Calculated properties

We ran DD-PBE0 on HSE06 geometries on a Sb substitutional adjacent to interstitial Si in diamond cubic silicon (space group Fd-3m) (charge 0, spin 1/2, about Cs symmetry, nucleus: Sb with 2 Si at 2.45 to 2.47 Å, part of the defect and with the most spin) (remark: the isotropic part lacks core polarization) and found that its isotropic ¹²¹Sb hyperfine coupling a is -78.9 MHz and its axial ¹²¹Sb hyperfine coupling b (A∥ = a + 2b) is 289 MHz.
When Sb replacing N in wurtzite gallium nitride (space group P6_3mc) (charge +1, spin 1/2, about C1 symmetry, nucleus: Sb with 4 Ga at 2.40 to 2.48 Å, part of the defect and with the most spin) is calculated with HSE06 (remark: the isotropic part lacks core polarization), the isotropic ¹²¹Sb hyperfine coupling a is -159 MHz and the axial ¹²¹Sb hyperfine coupling b (A∥ = a + 2b) is 404 MHz.